Calculated properties

* Sr2Cu2ThS5 (space group C2/m, monoclinic): HSE06 energy of formation -1.72 eV per atom
* BaAgZn (space group P-6m2, hexagonal): r2SCAN energy of formation -0.25 eV per atom
* Hf2(CN2)N2 (space group P-3m1, trigonal): r²SCANh energy of formation -1.30 eV per atom
* Hg2TeS (space group P3m1, trigonal): r²SCAN+rVV10 energy of formation -0.13 eV per atom
* Ti2V4O9 (space group P-3c1, trigonal): r²SCAN+U energy of formation -2.79 eV per atom
* Ta4CN (space group P-3m1): r2SCAN energy of formation -0.81 eV per atom
* PrBi2O4Cl (space group P4/mmm, tetragonal): vdW-DF-cx energy of formation -2.08 eV per atom
* BaCaGa4O8 (space group Imm2): r2SCAN energy of formation -2.47 eV per atom
* Pb23CdO24 (space group Amm2, orthorhombic): HSE06+D3 energy of formation -1.03 eV per atom
* Mg4Te3S (space group P-43m): r²SCAN+rVV10 energy of formation -1.15 eV per atom
* Sr2Rh2Ga (space group C2/c): r2SCAN energy of formation -0.53 eV per atom
* NaNpO4 (space group Cmmm): r2SCAN energy of formation -2.54 eV per atom